{"compound": "CoCu2", "space_group": "Fm-3m", "system": "(110) surface, 7.8 Å film", "method": "DFT (PBE)", "remark": "doubtful", "density of states within about 0.2 eV of the Fermi level [states/eV per atom]": 1.115}